First-principles data

crystal, space group, system, method, remark, result
InSb2Se, R3m, "sheet, 1 layer", HSEsol, -, N(E) within ~0.2 eV of E_F 0.532 states/eV per atom
IrCuIn4, "Fmmm, orthorhombic", "Ni_Cu, 1-in-4 replacement", PBEsol, -, unit-cell parameter a 9.231 Å; lattice constant b 9.178 Å; c lattice constant 11.06 Å; average bond length at the dopant site (10 nearest neighbors) 2.783 Å; change in average atomic volume -0.619 %
Ni3Fe, P4/mmm, -, PBEsol+DMFT, -, largest screened d-shell local moment in the paramagnetic phase 2.268 μB; largest instantaneous d-shell magnetic moment 2.621 μB
SrCuNiP2, I-4m2, "(100) surface, 6.0 Å film", r2SCAN, -, surface formation energy 1.12 J/m^2
CdBe2Se3, Cc, -, HSE06, -, V/N 20.4 Å³/atom
Zr4SnSe10, -, "neutral V_Se (site 4 of 5) in a sheet, 30-atom host supercell, chemical potentials taken from the elemental phases", r2SCAN, -, energy of formation 1.20 eV
Ta3Ga2N, "P4_132, cubic", -, MS-B86bl, "doubtful: the average over energy may be far from the value at the Fermi level itself, and can even change the other way", N(E) within ~0.4 eV of E_F 0.405 states/eV per atom
ordered Mg0.5Cd0.5Zn2P2, "C2/m, monoclinic", -, r2SCAN, doubtful: the gap is so narrow that the bands may be inverted, harmonic mean of the directional hole effective masses 0.390 m₀
Ta4Co5, "I4/mmm, tetragonal", -, SevenNet-0 (machine-learned potential), -, min. optical phonon freq. at Γ (imag. as negative) 59.87 cm^-1
Ru2BiO6, P-31m, -, MACE-MPA-0 (machine-learned potential), -, incompressibility 93 GPa
ordered GeSe0.5Te0.5, "R3m, rhombohedral", "2D sheet, layer number N = 1", HSE06, -, theoretical electronic band gap 1.05 eV
Ca2IrNi4Sb3, "C222, orthorhombic", "Fe_Ni (site 3 of 3), 1-in-12 replacement", r2SCAN, -, ΔE_sub 0.27 eV
Ba12Al2Zn, I4/m, -, optB88-vdW, -, N(E) within ~0.4 eV of E_F 0.965 states/eV per atom
Al4Ta2C5, "C2/m, monoclinic", "neutral V_C (next to 3 Al and 3 Ta), cell size N_atoms = 33", r2SCAN, -, average outward displacement of the defect's nearest neighbors 0.099 Å; max. displacement of host atoms 0.131 Å
BaPbRhGe2, "Fmm2, orthorhombic", -, r2SCAN, -, incompressibility 76 GPa
In3Al3As2Sb4, "Cm, monoclinic", -, PBEsol, doubtful: it relaxed to a cell whose proportions differ from the given one's by over 8%, theoretical energy separation between the highest filled and lowest empty states 0.000 eV
Co6LiZnGa4, "I4/mmm, tetragonal", -, PBEsol, -, formation energy from the elements -0.19 eV/atom
Hf3Rh4In, "R-3m, rhombohedral", -, r2SCAN, -, unit-cell parameter a 4.575 Å; c lattice constant 22.67 Å
Au3In5Sb (010), "Imm2, orthorhombic", 13.9 Å thick film, WC, -, vacuum work function 4.23 eV
CoGaGe, F-43m, "(110) surface, 7.9 Å film", LDA, -, N(E) within ~0.2 eV of E_F 0.740 states/eV per atom
La3InSn3, P-1, "neutral La vacancy (7-fold site), 28-atom cell", r2SCAN, -, N(E) within ~0.4 eV of E_F 0.617 states/eV per atom
NbPd2, -, "film, in (110) orientation,, about 9 Å thick, with tantalum in place of the outermost niobium", vdW-DF3-opt1, -, vacuum work function 5.02 eV
Rb2AgCl7, "C2/m, monoclinic", "neutral V_Rb, 40-atom host supercell, chemical potentials taken from the elemental phases", r2SCAN+rVV10, -, energy of formation 5.91 eV
UB2C, "Pmma, orthorhombic", -, PBEsol, -, formation energy from the elements -0.40 eV/atom
CsK2Cu3Sb2, R-3m, "neutral K-on-Cs antisite, 32-atom cell", PBEsol, -, theoretical largest energy gap near the Fermi level 0.844 eV; theoretical energy separation between the highest filled and lowest empty states 0.844 eV
Ca3LaSn12, "P4/mmm, tetragonal", "neutral V_Sn (site 1 of 5), 32-atom host supercell, chemical potentials taken from the elemental phases", PBEsol, -, energy of formation 0.99 eV
CoAuIn (11-20), "P3m1, trigonal", 6.7 Å thick film, r2SCAN, -, N(E) within ~0.2 eV of E_F 0.473 states/eV per atom; near-E_F spin polarization -44.06 %; maximum atom-resolved spin moment 1.934 μB
Sc3Ir2Cu, P4/mmm, "(110) surface, 8.9 Å film", r2SCAN+D3(BJ)+SOC, -, N(E) within ~0.2 eV of E_F 0.640 states/eV per atom
FeCo4Ga3, "R-3m, rhombohedral", "neutral V_Fe, cell size N_atoms = 32", PBEsol, -, N(E) within ~0.4 eV of E_F 0.636 states/eV per atom; near-E_F spin polarization -5.18 %; net spin magnetic moment per cell 14.47 μB; maximum atom-resolved spin moment 2.802 μB
Mo2Al2B7C, "Fmm2, orthorhombic", two dopants in close proximity, r2SCAN, -, N(E) within ~0.4 eV of E_F 0.257 states/eV per atom; pairwise interaction energy ΔE_int (positive = repulsive) 0.596 eV
MoAl4 (001), "I4/m, tetragonal", 10.5 Å thick film, r2SCAN, -, N(E) within ~0.2 eV of E_F 0.445 states/eV per atom
Ru4Zn2GaGe, "P4/mmm, tetragonal", "Al_Ge, 1-in-4 replacement", HISS, -, N(E) within ~0.4 eV of E_F 0.754 states/eV per atom